PBE+D3(BJ) gives Ca2Cl6Zn (C2/m) a V/N of 25.2 Å^3/atom.